Simulation summary

With EAM (force field), we obtain for Ta4Ag [I4/mmm] a shear modulus (Hill average) of 59.35 GPa, a Young's modulus (Hill average) of 160.0 GPa, an elastic constant C11 of 228.0 GPa, an elastic constant C12 of 150.6 GPa, an elastic constant C13 of 151.8 GPa and an elastic constant C33 of 216.5 GPa.

With WC, we obtain for rhombohedral Fe₂S₃ [R3̄c] (remark: doubtful) a density of states within about 0.2 eV of the Fermi level of 0.359 states/eV per atom.

Calculations on orthorhombic AlB₂N₃ [Cmc2₁] (16 GPa) with GGA-PBE yield a volume of 7.0 Å³ per atom.

Calculations on cubic Li₃Bi [Fm3̄m] with GGA-PBE yield a shear modulus (Hill average) of 21.22 GPa, a Young's modulus (Hill average) of 51.18 GPa, an elastic constant C11 of 39.21 GPa, an elastic constant C12 of 23.91 GPa and an elastic constant C44 of 40.76 GPa.

Calculations on Sr2AlNbO6 [P4/mmm] (-3% biaxial strain in the (100) plane) with GGA-PBEsol (remark: doubtful) yield a mean electron mass of 0.39 electron masses.

With DFT-LDA, we obtain for TiSi2O6 [C2] a calculated band gap of 4.13 eV.

With GGA-PBEsol, we obtain for antiperovskite Li₃OCl (+1.5% biaxial strain parallel to (111)) an energy relative to the unstrained cell of 1.651 meV/atom and a mean in-plane stress, positive in tension of 1.896 GPa.

With vdW-DF-C09, we obtain for PbSrZrSnO6 [P4/mmm] an energy of formation of -2.58 eV per atom.